Calculated properties

| Formula | Symmetry | Case | Functional | Remark | Result |
|---|---|---|---|---|---|
| Zr3Pd3NiAs4 | Pm | neutral Pd vacancy (next to 4 As), 33-atom cell | r²SCAN | - | average outward movement of the atoms coordinating the defect site -0.085 Å; largest displacement magnitude among host-lattice atoms 0.125 Å |
| orthorhombic FrZnI₃ | Cmc2₁, orthorhombic | (010) surface, film 14.7 angstroms in thickness | r²SCAN | - | surface energy σ 0.06 J/m^2 |
| GdPdTl | P-62m | (10-10) surface, 6.7 Å film | PBEsol | - | mean nearest-neighbour (NN) spacing 2.841 Å; separation of the film's two opposite outermost atomic planes 4.936 Å; shortest nearest-neighbor distance 2.776 Å |
| orthorhombic Ni₅Al₃ | Cmmm, orthorhombic | - | SOGGA11 | - | DOS within ~0.4 eV of E_F 0.472 states/eV per atom |
| orthorhombic Ba₂SiTe₄ | Ama2, orthorhombic | - | r²SCAN | - | formation energy per atom -1.27 eV/atom |
| Cs2Li2SeS | P-1 | - | AM05 | doubtful: it includes the strain energy of another functional's geometry | formation energy per atom -1.00 eV/atom |
| tetragonal Ca₅Zn₄Ga | P4/mmm, tetragonal | - | PET-OMat-S (machine-learned potential) | - | bulk modulus B 32 GPa |
| BaMnP2O7 | P-1 | neutral P-on-Mn antisite, 44-atom cell | r2SCAN+rVV10 | - | total spin moment per cell 16 μB; maximum atom-resolved spin moment 4.375 μB |